DFT results

h-BN, defect pair of hydrogen at an interstitial site and hydrogen at an interstitial site, at the measured lattice, charge +1, spin 1/2, about Cs symmetry, nucleus: B with 3 N at 1.44 to 1.45 Å, 3.03 Å from the atom with the most spin, mean of 2 alike by hybrid DFT (HSE06) (remark: this charge is never the stable one; in a test radical the isotropic part was over 25% off the all-electron value) → principal ¹¹B hyperfine value (smallest in size) -3.49 MHz, principal ¹¹B hyperfine value (middle in size) -5.98 MHz, principal ¹¹B hyperfine value (largest in size) -6.80 MHz, core-polarization part of the isotropic ¹¹B hyperfine coupling 0.43 MHz
α-quartz SiO2 (P3221, trigonal), defect pair of magnesium substituting for silicon and boron substituting for silicon, charge 0, spin 1/2, about C1 symmetry, nucleus: B with 3 O at 1.35 to 1.38 Å, part of the defect, 3.04 Å from the atom with the most spin by hybrid DFT (HSE06) (remark: in a test radical the isotropic part was over 25% off the all-electron value) → principal ¹¹B hyperfine value (smallest in size) -0.75 MHz, principal ¹¹B hyperfine value (middle in size) -0.84 MHz, principal ¹¹B hyperfine value (largest in size) 1.32 MHz, core-polarization part of the isotropic ¹¹B hyperfine coupling 0.02 MHz
4H-SiC, defect pair of oxygen at an interstitial site and boron substituting for carbon, 4H polytype, charge 0, spin 1/2, on the hexagonal site of C, about Cs symmetry, nucleus: B with 1 O at 1.40 Å and 3 Si at 1.89 to 2.09 Å, part of the defect and with the most spin by hybrid DFT (HSE06) (remark: this charge is never the stable one; in a test radical the isotropic part was over 25% off the all-electron value) → principal ¹¹B hyperfine value (smallest in size) -3.43 MHz, principal ¹¹B hyperfine value (middle in size) -4.73 MHz, principal ¹¹B hyperfine value (largest in size) 86.0 MHz, core-polarization part of the isotropic ¹¹B hyperfine coupling -38.9 MHz